{"compound": "cubic Zr4GaN3", "space_group": "Pm-3m", "method": "PBEsol", "ν_VRH": 0.262, "speed of sound (longitudinal, polycrystalline) [km/s]": 6.979, "transverse wave speed cT in a polycrystalline solid [km/s]": 3.964, "Debye temperature from elastic constants [K]": 547.3}
{"compound": "BNbO4", "space_group": "F-43m", "method": "PBEsol", "ν_VRH": 0.379, "speed of sound (longitudinal, polycrystalline) [km/s]": 8.409, "transverse wave speed cT in a polycrystalline solid [km/s]": 3.711, "Debye temperature from elastic constants [K]": 473.6}
{"compound": "Ba2SnBiO6", "space_group": "Fm-3m", "method": "PBEsol", "ν_VRH": 0.261, "speed of sound (longitudinal, polycrystalline) [km/s]": 5.550, "transverse wave speed cT in a polycrystalline solid [km/s]": 3.157, "Debye temperature from elastic constants [K]": 420.8}
{"compound": "cubic RhAsSe", "space_group": "P213", "method": "PBEsol", "ν_VRH": 0.255, "speed of sound (longitudinal, polycrystalline) [km/s]": 5.753, "transverse wave speed cT in a polycrystalline solid [km/s]": 3.300, "Debye temperature from elastic constants [K]": 421.8}
{"compound": "cubic InB3N4", "space_group": "P-43m", "method": "PBEsol", "ν_VRH": 0.270, "empirical Vickers hardness estimate [GPa]": 22.80, "speed of sound (longitudinal, polycrystalline) [km/s]": 9.520, "transverse wave speed cT in a polycrystalline solid [km/s]": 5.346, "Debye temperature from elastic constants [K]": 886.1}
{"compound": "PdAs2", "space_group": "Pa-3", "method": "PET-OMAD-S (machine-learned potential)", "ν_VRH": 0.300, "speed of sound (longitudinal, polycrystalline) [km/s]": 4.934, "transverse wave speed cT in a polycrystalline solid [km/s]": 2.638, "Debye temperature from elastic constants [K]": 335.1}
{"compound": "cubic Ta3Pt", "space_group": "Pm-3n", "method": "PET-MAD-S 1.6 (machine-learned potential)", "ν_VRH": 0.407, "speed of sound (longitudinal, polycrystalline) [km/s]": 3.585, "transverse wave speed cT in a polycrystalline solid [km/s]": 1.422, "Debye temperature from elastic constants [K]": 186.2}
{"compound": "laurite (RuS2)", "system": "at 3 GPa", "method": "PBEsol", "ν_VRH": 0.235, "speed of sound (longitudinal, polycrystalline) [km/s]": 7.831, "transverse wave speed cT in a polycrystalline solid [km/s]": 4.608, "Debye temperature from elastic constants [K]": 626.9}
{"compound": "cubic Nb2CrMn", "space_group": "Fm-3m", "method": "PBEsol", "ν_VRH": 0.335, "speed of sound (longitudinal, polycrystalline) [km/s]": 6.333, "transverse wave speed cT in a polycrystalline solid [km/s]": 3.157, "Debye temperature from elastic constants [K]": 436.7}
{"compound": "rhombohedral Ge2InSbSe5", "space_group": "R3m", "method": "r2SCAN+rVV10", "ν_VRH": 0.297}
{"compound": "cubic Au6BSn2", "space_group": "Fm-3m", "method": "GAM", "ν_VRH": 0.399, "speed of sound (longitudinal, polycrystalline) [km/s]": 2.732, "transverse wave speed cT in a polycrystalline solid [km/s]": 1.123, "Debye temperature from elastic constants [K]": 141.1}
{"compound": "cubic Ba2MgSeO6", "space_group": "Fm-3m", "method": "AM05", "ν_VRH": 0.241, "speed of sound (longitudinal, polycrystalline) [km/s]": 6.031, "transverse wave speed cT in a polycrystalline solid [km/s]": 3.522, "Debye temperature from elastic constants [K]": 500.4}
{"compound": "cubic Sc6Al2CO", "space_group": "Fm-3m", "method": "HSEsol", "ν_VRH": 0.181, "speed of sound (longitudinal, polycrystalline) [km/s]": 8.286, "transverse wave speed cT in a polycrystalline solid [km/s]": 5.171, "Debye temperature from elastic constants [K]": 659.8}
{"compound": "cubic Gd6Ga2CO", "space_group": "Fm-3m", "method": "r2SCAN", "ν_VRH": 0.220, "speed of sound (longitudinal, polycrystalline) [km/s]": 4.368, "transverse wave speed cT in a polycrystalline solid [km/s]": 2.616, "Debye temperature from elastic constants [K]": 304.9}
{"compound": "orthorhombic LaYRhNi", "space_group": "Amm2", "method": "PBEsol", "ν_VRH": 0.383, "speed of sound (longitudinal, polycrystalline) [km/s]": 3.779, "transverse wave speed cT in a polycrystalline solid [km/s]": 1.645, "Debye temperature from elastic constants [K]": 200.5}
{"compound": "pyrite-type RuTe2", "system": "at 1 GPa", "method": "r2SCAN", "ν_VRH": 0.219, "speed of sound (longitudinal, polycrystalline) [km/s]": 5.200, "transverse wave speed cT in a polycrystalline solid [km/s]": 3.121, "Debye temperature from elastic constants [K]": 366.4}
{"compound": "monoclinic Zn2TeSe", "space_group": "Cm", "method": "MACE-MPA-0 (machine-learned potential)", "ν_VRH": 0.304, "speed of sound (longitudinal, polycrystalline) [km/s]": 2.695, "transverse wave speed cT in a polycrystalline solid [km/s]": 1.430, "Debye temperature from elastic constants [K]": 151.5}
{"compound": "cubic Ba2TiPtO6", "space_group": "Fm-3m", "method": "r2SCAN", "ν_VRH": 0.269, "speed of sound (longitudinal, polycrystalline) [km/s]": 6.271, "transverse wave speed cT in a polycrystalline solid [km/s]": 3.523, "Debye temperature from elastic constants [K]": 497.1}
{"compound": "cubic CaPdF6", "space_group": "Fm-3m", "method": "HSE06", "ν_VRH": 0.326}
{"compound": "cubic RhIr7", "space_group": "Fm-3m", "method": "HSE06", "ν_VRH": 0.236, "speed of sound (longitudinal, polycrystalline) [km/s]": 5.755, "transverse wave speed cT in a polycrystalline solid [km/s]": 3.384, "Debye temperature from elastic constants [K]": 464.2}
{"compound": "PtGeS", "space_group": "P213", "method": "PET-MAD-S 1.6 (machine-learned potential)", "ν_VRH": 0.273, "speed of sound (longitudinal, polycrystalline) [km/s]": 5.060, "transverse wave speed cT in a polycrystalline solid [km/s]": 2.828, "Debye temperature from elastic constants [K]": 362.6}
{"compound": "cubic Zr3TiO", "space_group": "Pm-3m", "method": "PBEsol+U", "ν_VRH": 0.285, "speed of sound (longitudinal, polycrystalline) [km/s]": 6.053, "transverse wave speed cT in a polycrystalline solid [km/s]": 3.321, "Debye temperature from elastic constants [K]": 424.6}
{"compound": "cubic Ti3SiC", "space_group": "Pm-3m", "method": "SG4", "ν_VRH": 0.365, "speed of sound (longitudinal, polycrystalline) [km/s]": 7.383, "transverse wave speed cT in a polycrystalline solid [km/s]": 3.400, "Debye temperature from elastic constants [K]": 477.3}
{"compound": "KBaSb", "space_group": "F-43m", "method": "HSE06", "ν_VRH": 0.283, "speed of sound (longitudinal, polycrystalline) [km/s]": 3.107, "transverse wave speed cT in a polycrystalline solid [km/s]": 1.710, "Debye temperature from elastic constants [K]": 157.6}